Q: What does r2SCAN+rVV10 give for AgVTe₄ (silver vanadium telluride) (space group No. 12)?
A: The single-crystal elastic constant C11 is 71.2 GPa, the single-crystal elastic constant C12 is 19.1 GPa, the single-crystal elastic constant C13 is 26.6 GPa, the single-crystal elastic constant C22 is 64.9 GPa, the single-crystal elastic constant C23 is 21.5 GPa and the single-crystal elastic constant C33 is 50.2 GPa.

Task: estimate the r2SCAN+rVV10 result for SSe₂Ta (space group No. 63).
Answer: single-crystal elastic constant C11 176 GPa, single-crystal elastic constant C12 9.7 GPa, single-crystal elastic constant C13 34.5 GPa, single-crystal elastic constant C22 47.0 GPa, single-crystal elastic constant C23 25.4 GPa and single-crystal elastic constant C33 126 GPa

Q: What does r2SCAN+U give for Sr₂MnFeO₆ (strontium manganese iron oxide) (space group No. 225)?
A: The single-crystal elastic constant C11 is 270 GPa, the single-crystal elastic constant C12 is 88.2 GPa and the single-crystal elastic constant C44 is 107 GPa.

Q: What does r2SCAN+rVV10 give for SrLaPSe (space group R3m)?
A: The single-crystal elastic constant C11 is 109 GPa, the single-crystal elastic constant C12 is 31.2 GPa, the single-crystal elastic constant C13 is 38.5 GPa, the single-crystal elastic constant C33 is 93.5 GPa, the single-crystal elastic constant C44 is 44.6 GPa and the single-crystal elastic constant C14 is 12.7 GPa.